{"compound": "Fe15Mo2Tb2", "space_group": "R-3m, rhombohedral", "system": "double counting: fixed, kelvin: 600", "method": "PBEsol+DMFT at 600 K with a fixed double counting", "remark": "4f levels left out", "magnetic ions' share of the states at the poorer edge of the gap by DMFT, taken as 0 if there is no gap or a wide band sets it [%]": 0.00}
{"compound": "MgGeTeO6", "space_group": "P321, trigonal", "method": "r²SCAN+U+rVV10", "volume [Å³/atom]": 10.4}
{"compound": "Nb11Ge4", "space_group": "C2/m, monoclinic", "system": "without spin polarization", "method": "r2SCAN", "volume [Å³/atom]": 17.4}
{"compound": "WAl2O6", "space_group": "P-31m, trigonal", "method": "HSE06", "theoretical least direct gap [eV]": 4.27}
{"compound": "FeRh2H", "space_group": "Immm", "method": "r2SCAN", "largest atomic moment [μB]": 2.97, "magnetisation [T]": 1.12, "size of the spin polarisation at Fermi level [%]": 2, "lead of parallel spins over the best other order [meV per magnetic atom]": 45}
{"compound": "Sc2Ba3P4", "space_group": "C2/c, monoclinic", "method": "r2SCAN", "theoretical least direct gap [eV]": 1.44}
{"compound": "Mn3Cr2H5", "space_group": "C2/m, monoclinic", "method": "r2SCAN", "bulk modulus [GPa]": 125}
{"compound": "CdNa2GeS4", "space_group": "Pc, monoclinic", "system": "without spin polarization", "method": "r²SCAN+rVV10", "volume [Å³/atom]": 24.6}
{"compound": "Ag2MnSe3S", "space_group": "P63/mmc", "method": "r²SCAN+rVV10", "net moment [μB/atom]": 0.00}
{"compound": "WSc3O6", "space_group": "R32, rhombohedral", "method": "r²SCAN+U", "volume [Å³/atom]": 11.8}
{"compound": "Li2HgZnI4", "space_group": "I-42m", "method": "r2SCAN", "density [g/cm³]": 4.50, "energy above competing phases [meV/atom]": 104, "cohesive energy [eV/atom]": 2.12}
{"compound": "Cu3W", "space_group": "P-1, triclinic", "method": "r2SCAN", "volume [Å³/atom]": 12.8}
{"compound": "GaScO2", "space_group": "P-1, triclinic", "method": "r2SCAN", "volume [Å³/atom]": 12.9}
{"compound": "AlAu6Si", "space_group": "P2/c, monoclinic", "method": "r2SCAN", "volume [Å³/atom]": 18.3}
{"compound": "Li2C2O4·10H2O", "space_group": "C2/m, monoclinic", "method": "r²SCAN+rVV10", "net moment [μB/atom]": 0.00}
{"compound": "GaSrS3", "space_group": "C2/c, monoclinic", "method": "r2SCAN", "volume [Å³/atom]": 23.7}
{"compound": "Zn2MgO3", "space_group": "Cc, monoclinic", "method": "r2SCAN", "volume [Å³/atom]": 11.8}
{"compound": "Ca4SiO2", "space_group": "C2/m, monoclinic", "method": "r2SCAN", "energy of formation [eV/atom]": -2.05}
{"compound": "ZrWTe4", "space_group": "P-1", "method": "r²SCAN+rVV10", "energy of formation [eV/atom]": -0.58}
{"compound": "VMnMg2O4", "space_group": "I-4m2, tetragonal", "method": "r²SCAN+U", "bulk modulus [GPa]": 169}
{"compound": "LaSc2NbS6", "space_group": "C2/m", "method": "r²SCAN+rVV10", "net moment [μB/atom]": 0.00}
{"compound": "WBaRa2O6", "space_group": "Fm-3m, cubic", "system": "compare: elements", "method": "RPBE", "volume in RPBE [Å³ per atom]": 18.63, "formation energy in RPBE [eV per atom]": -2.409}
{"compound": "RhAg2SiSe5", "space_group": "I4/mmm, tetragonal", "method": "r²SCAN+rVV10", "energy of formation [eV/atom]": -0.13}
{"compound": "Al2CO", "space_group": "I-42d, tetragonal", "method": "HSE06", "theoretical least direct gap [eV]": 3.28}
{"compound": "Cu3In3Ga2P2S6", "space_group": "P-42c", "method": "a photovoltaic cell's simulation (drift-diffusion, with HSE06's gap and AMSET on r²SCAN's bands)", "cell efficiency under the laser at 638 nm [%]": 48.5, "fill factor under the laser at 638 nm [%]": 84, "short-circuit current per watt under the laser at 638 nm [mA/W]": 486, "open-circuit voltage under the laser at 638 nm [V]": 1.19}
{"compound": "SrBiNbO5", "space_group": "Pnma", "method": "r2SCAN", "density [g/cm³]": 6.04, "energy above competing phases [meV/atom]": 52, "cohesive energy [eV/atom]": 5.64}
{"compound": "HfNi3O5", "space_group": "Pmma, orthorhombic", "method": "r²SCAN+U", "density [g/cm³]": 7.46, "energy above competing phases [meV/atom]": 51}
{"compound": "Cr2HoO5", "space_group": "P-1, triclinic", "method": "PBEsol+DMFT at 600 K", "remark": "4f levels left out", "magnetic ions' share of the states at the poorer edge of that gap [%]": 60}
{"compound": "Nb2Ru2Mg3K7O12F9", "space_group": "P4/nmm, tetragonal", "method": "r2SCAN", "net moment [μB/atom]": 0.00}
{"compound": "TaOsMg2K4O6F6", "space_group": "P4/mmm, tetragonal", "method": "r2SCAN", "energy of formation [eV/atom]": -2.87}
{"compound": "Cr2Ge3O10", "space_group": "Cm", "method": "r²SCAN+U+rVV10", "net moment [μB/atom]": 0.27}
{"compound": "TiY4F16", "space_group": "P2_1, monoclinic", "method": "HSE06", "theoretical least direct gap [eV]": 6.85}